First-principles data

formula & symmetry & case & functional & result \\
\hline
quaternary Heusler CrFeCoGe & F-43m & - & GGA-PBEsol & incompressibility 242 GPa \\
V6CrRu & Cmmm & at 5 GPa & MS2 & DOS within ~0.2 eV of E_F 1.046 states/eV per atom \\